Calculated properties

Crystal & Symmetry & Case & Functional & Remark & Result \\
\hline
CdPbSrO₂Cl₂ & Cm & selenium substitutional on chlorine (Se_Cl) (next to 2 Cd and 2 Sr), 1 of 8 replaced & HSE & - & substitution energy 2.61 eV \\
CuSnBiTe3 & P21/m & (110) surface, 7.7 Å film & HSE & - & computed band gap 1.09 eV \\
Pd₂RuHf₃ & P4/mmm & - & r²SCAN & - & formation energy -0.69 eV per atom \\
SnSi₃C₂Ge₂ & P3m1 & neutral silicon vacancy (V_Si) (site 6 of 6), calculated in a cell of 48 atoms & GFN1-xTB (tight binding) & - & density of states within about 0.4 eV of the Fermi level 0.124 states/eV per atom \\
Nb₃S₄ & P6₃/m & - & GGA-PBEsol & - & volume 18.7 Å³ per atom \\
GaIn₂P₂As & Pm & neutral phosphorus vacancy (V_P) (site 4 of 4), calculated in a cell of 24 atoms & HSE & - & computed widest gap near the Fermi level 0.472 eV; computed gap between filled and empty levels 0.000 eV \\
RbK2Mn2F7 & I4/mmm & Ga substituting for Mn, 1 in 4 & r²SCAN+rVV10 & not the ground state; doubtful: the run may have ended in a false, metastable or unconverged electronic or spin state & substitution energy 2.68 eV \\
ScYSb & P4/nmm & - & MS-PBEl & doubtful: it includes the strain energy of another functional's geometry & formation energy -0.92 eV per atom \\